{"compound": "Ni2ZnSi2", "space_group": "P-3m1", "method": "r²SCAN", "magnetic moment [μB per atom]": 0.00}